{"compound": "AlInSc₃N₅", "space_group": "R3m", "system": "at 6 GPa", "method": "MS2", "directionally averaged hole effective mass (harmonic mean) [m_e]": 0.613}
{"compound": "SnNa₂SeTe", "space_group": "P2₁/m", "method": "DFT-PBEsol", "remark": "doubtful", "directionally averaged hole effective mass (harmonic mean) [m_e]": 0.328}
{"compound": "CI₃F₃Si", "space_group": "C2/m", "method": "HSE06+D3", "remark": "doubtful", "directionally averaged hole effective mass (harmonic mean) [m_e]": 1.689}
{"compound": "Sr₂SOCl₂", "space_group": "C2", "method": "r2SCAN+D3(BJ)", "remark": "doubtful", "directionally averaged hole effective mass (harmonic mean) [m_e]": 1.998}